First-principles data

| Compound | Space group | System | Theory | Remark | Result |
|---|---|---|---|---|---|
| gas-phase dissociative electron attachment e⁻ + HfCl2(OEt) → HfCl(OEt)⁻ + Cl | - | - | ωB97M-V//ωB97X-D3(BJ) | not checked against measurements | thermodynamic energy threshold E_thr at 0 K 4.37 eV |
| InGaZnO4 (amorphous, quench rate = 3 K/ps) | - | In atom (neighbours O at 2.04, 2.09, 2.12, 2.17 and 2.22 Å; H at 2.45 Å; nearest metal Zn at 2.91 Å; 2.45 Å from the defect) at interstitial H (charge 0; as H on metal; nearest metals Zn at 1.7 Å, In at 2.4 Å, Ga at 2.5 Å, Ga at 2.6 Å and In at 3.0 Å) | LAK on r2SCAN geometries | a learned potential made the glass; this form is never the stable one in HSE06 | s-like net spin within the atom's PAW radius -0.004 electrons; n_p↑ − n_p↓ within the atomic PAW sphere -0.006 electrons; l = 2 spin population in the atom's PAW augmentation sphere 0.000 electrons |
| a-HfO2 (6.7 OH/nm²) | - | (cyclopentadienyl)tris(dimethylamido)hafnium adsorbed on a full inhibitor layer of butanethiol (bound by BuSH + OH* → C4H9S* + H2O; 3.3 per nm²), 1.19 nm² supercell | r2SCAN+rVV10 | one patch of a glass that a learned potential made | closest approach of the molecule's H to any inhibitor S atom 2.72 Å; height of the precursor Hf atom above the topmost heavy atom of the undisturbed layer 1.2 Å; net QTAIM (Bader) charge of the adsorbed species 0.00 e |
| gaseous MoF2Cl2⁺ | - | cation of: dichlorodifluoromolybdenum | ωB97M-V//ωB97X-D3(BJ) | - | spin multiplicity of the ground state 2 |
| free-standing β-Ga2O3 (001) slab (C2/m phase) with 6 cation layers | - | Miller indices referred to a 12.2 × 3.0 × 5.8 Å cell, 2×1 surface cell, 2 H2O adsorbed per 37 Å² cell on each surface | one-shot HSE06 on r2SCAN+rVV10 orbitals and geometries | not checked against measurements; sensitive to the arrangement of H; the k-mesh can miss a band edge | mean electron affinity χ of the two faces, referenced to the bulk conduction band minimum 3.75 eV |
| bare C54-TiSi2(001) | - | C atom (bonded to 3 H and Al) of intact adsorbed AlMe2Cl, coverage 0.64 per nm² | r2SCAN on r2SCAN+rVV10 geometries | the thin slab distorts; the surface is metastable, as it has a lower form; at best metastable, as a reacted form is lower | Bader effective charge of carbon in the ground state -0.71 e; net Bader charge of the core-ionized carbon atom, core-hole charge included -1.36 e; change in adsorbate Bader electron population from the ground state to the core-hole state (overestimates electron transfer) 0.37 |
| the (32-54) twin boundary in WC-type MoP | - | - | r2SCAN | not checked against measurements | W_sep referenced to bulk-cut surfaces after relaxation 2.67 J m-2; bulk W_sep on the GB planes 4.51 J m-2 |
| α-quartz SiO2 | P3221 | P–Ga complex (PSi–GaSi), q = 0, point group C1 | PBEsol at r2SCAN's lattice | - | mean separation of the defect's phosphorus atom from 4 neighbouring oxygen atoms 1.543 Å |